crystal	symmetry	theory	E_form [eV per atom]
SrAg2GaAl	Imm2	r²SCAN	-0.30